DFT results

Vacancy-mediated Sb diffusion in tantalum (space group No. 229) (on the Ta sublattice, in a pair with one Ta vacancy) was studied in RPBE on r2SCAN geometries (remark: the same calculation in r2SCAN missed its lab check on differences between solutes), where its activation energy of diffusion with equilibrium vacancies equals 3.43 eV and its Ea for diffusion at constant cv equals 0.48 eV.
Vacancy-mediated La diffusion in zirconium diboride (space group No. 191) (Zr-substitutional, in a pair with V_Zr, rich limits at Δμi = 0 or zero vacancy formation energy, whichever is reached first, without other compounds) was studied in RPBE on r2SCAN geometries (remark: the same calculation in r2SCAN missed its lab check; may not be converged with the cell's size; diffusion in real samples may be far faster), where its Q with thermal equilibrium vacancies (Zr-rich limit) equals 10.64 eV and its Q with thermal equilibrium vacancies (B-rich limit) equals 7.65 eV.
Within r2SCAN meta-GGA, vacancy-mediated W diffusion in rhodium aluminide (space group No. 221) (Al-substitutional, in a pair with V_Al, rich limits at Δμi = 0 or zero vacancy formation energy, whichever is reached first, without other compounds) (remark: this method missed its lab check; diffusion in real samples may be far faster) is found to have a Q with thermal equilibrium vacancies (Rh-rich limit) of 3.23 eV and a Q with thermal equilibrium vacancies (Al-rich limit) of 5.01 eV.
La migration by the vacancy mechanism in Ru2Al3 (space group I4/mmm) (on Ru's site, paired with a vacancy of Ru, rich limits set by the pure elements or spontaneous vacancies, ignoring other compounds) was studied in r2SCAN meta-GGA (remark: this method missed its lab check; diffusion in real samples may be far faster), where its Q with thermal equilibrium vacancies (Ru-rich limit) equals 5.00 eV and its Q with thermal equilibrium vacancies (Al-rich limit) equals 3.08 eV.
Within PBEsol on r2SCAN geometries, La migration by the vacancy mechanism in Pd2Si (space group P-62m) (on Pd's site, paired with a vacancy of Pd, rich limits set by the pure elements or spontaneous vacancies, ignoring other compounds) (remark: the same calculation in r2SCAN missed its lab check; the whole cell distorts, so it may depend on the cell's size; diffusion in real samples may be far faster) is found to have a Q with thermal equilibrium vacancies (Pd-rich limit) of 2.61 eV and a Q with thermal equilibrium vacancies (Si-rich limit) of 1.46 eV.
Within PBEsol on r2SCAN geometries, vacancy-mediated Y diffusion in copper (space group No. 225) (on the Cu sublattice, in a pair with one Cu vacancy) (remark: the same calculation in r2SCAN missed its lab check on differences between solutes) is found to have an activation energy of diffusion with equilibrium vacancies of 1.40 eV and an Ea for diffusion at constant cv of 0.15 eV.
Within r2SCAN meta-GGA, Hf migration by the vacancy mechanism in Ni2Si (space group Pnma) (on Ni's site, paired with a vacancy of Ni, axes b < a < c, rich limits set by the pure elements or spontaneous vacancies, ignoring other compounds) (remark: this method missed its lab check; diffusion in real samples may be far faster) is found to have a Q with thermal equilibrium vacancies (Ni-rich limit) of 2.69 eV and a Q with thermal equilibrium vacancies (Si-rich limit) of 1.90 eV.
Within RPBE on r2SCAN geometries, vacancy-mediated Sb diffusion in ditungsten carbide (space group No. 162) (W-substitutional, in a pair with V_W, rich limits at Δμi = 0 or zero vacancy formation energy, whichever is reached first, without other compounds) (remark: the same calculation in r2SCAN missed its lab check; diffusion in real samples may be far faster) is found to have a Q with thermal equilibrium vacancies (W-rich limit) of 3.27 eV and a Q with thermal equilibrium vacancies (C-rich limit) of 3.22 eV.
Vacancy-mediated Hf diffusion in tantalum hemicarbide (space group No. 164) (Ta-substitutional, in a pair with V_Ta, rich limits at Δμi = 0 or zero vacancy formation energy, whichever is reached first, without other compounds) was studied in PBEsol on r2SCAN geometries (remark: the same calculation in r2SCAN missed its lab check; diffusion in real samples may be far faster), where its Q with thermal equilibrium vacancies (Ta-rich limit) equals 8.89 eV and its Q with thermal equilibrium vacancies (C-rich limit) equals 7.89 eV.
Within PBEsol on r2SCAN geometries, Pt migration by the vacancy mechanism in W (space group Pm-3n) (on W's site, paired with a vacancy of W) (remark: the same calculation in r2SCAN missed its lab check on differences between solutes) is found to have an activation energy of diffusion with equilibrium vacancies of 6.88 eV and an Ea for diffusion at constant cv of 3.12 eV.
Vacancy-mediated Bi diffusion in titanium nitride (space group No. 225) (Ti-substitutional, in a pair with V_Ti, rich limits at Δμi = 0 or zero vacancy formation energy, whichever is reached first, without other compounds) was studied in optB86b-vdW on r2SCAN geometries (remark: the same calculation in r2SCAN missed its lab check; diffusion in real samples may be far faster), where its Q with thermal equilibrium vacancies (Ti-rich limit) equals 5.65 eV and its Q with thermal equilibrium vacancies (N-rich limit) equals 3.13 eV.
Within PBEsol on r2SCAN geometries, Ag migration by the vacancy mechanism in NiSi2 (space group Fm-3m) (starting from Ag on Ni's site and a vacancy of Ni, whose lowest pair has Ag moved to Si's site, rich limits set by the pure elements or spontaneous vacancies, ignoring other compounds) (remark: the same calculation in r2SCAN missed its lab check; an upper bound; diffusion in real samples may be far faster) is found to have a Q with thermal equilibrium vacancies (Ni-rich limit) of 4.96 eV and a Q with thermal equilibrium vacancies (Si-rich limit) of 3.61 eV.
Within r2SCAN meta-GGA, vacancy-mediated La diffusion in titanium carbide (space group No. 225) (Ti-substitutional, in a pair with V_Ti, rich limits at Δμi = 0 or zero vacancy formation energy, whichever is reached first, without other compounds) (remark: this method missed its lab check; a lower path may be missing; diffusion in real samples may be far faster) is found to have a Q with thermal equilibrium vacancies (Ti-rich limit) of 6.71 eV and a Q with thermal equilibrium vacancies (C-rich limit) of 5.91 eV.
Vacancy-mediated Sc diffusion in nickel monosilicide (space group No. 62) (Ni-substitutional, in a pair with V_Ni, axes chosen so that c > a > b, rich limits at Δμi = 0 or zero vacancy formation energy, whichever is reached first, without other compounds) was studied in PBEsol on r2SCAN geometries (remark: the same calculation in r2SCAN missed its lab check; an upper bound; diffusion in real samples may be far faster), where its Q with thermal equilibrium vacancies (Ni-rich limit) equals 3.53 eV and its Q with thermal equilibrium vacancies (Si-rich limit) equals 2.35 eV.
Zr migration by the vacancy mechanism in MoSi2 (space group I4/mmm) (on Mo's site, paired with a vacancy of Mo, rich limits set by the pure elements or spontaneous vacancies, ignoring other compounds) was studied in PBEsol on r2SCAN geometries (remark: the same calculation in r2SCAN missed its lab check; may not be converged with the cell's size; an upper bound; diffusion in real samples may be far faster), where its Q with thermal equilibrium vacancies (Mo-rich limit) equals 9.73 eV and its Q with thermal equilibrium vacancies (Si-rich limit) equals 7.93 eV.
Within optB86b-vdW on r2SCAN geometries, vacancy-mediated Ag diffusion in rhodium silicide (space group No. 62) (Si-substitutional, in a pair with V_Si, axes chosen so that c > a > b, rich limits at Δμi = 0 or zero vacancy formation energy, whichever is reached first, without other compounds) (remark: the same calculation in r2SCAN missed its lab check; diffusion in real samples may be far faster) is found to have a Q with thermal equilibrium vacancies (Rh-rich limit) of 1.89 eV and a Q with thermal equilibrium vacancies (Si-rich limit) of 3.46 eV.